Simulation summary

- a-InGaZnO (In:Ga:Zn = 1:3:6), O atom (bonded to 1 In, 1 Ga and 2 Zn; 3.62 Å from the defect) at interstitial H (charge +1; as a hydroxyl; nearest metals Ga at 2.4 Å, Ga at 2.5 Å, Zn at 2.6 Å, Zn at 2.7 Å and Ga at 2.9 Å): LAK on r2SCAN geometries (remark: such values missed their lab check; a learned potential made the glass) quadrupole coupling C_Q of ¹⁷O 2.78 MHz